CH4 adsorbed on the clean Cu(100) surface, adsorbed without dissociation, 0.99/nm² | r2SCAN+rVV10 | shortest nonbonded distance from adsorbate H to surface Cu: 2.70 Å | largest change in C-H bond length on adsorption: 0.004 Å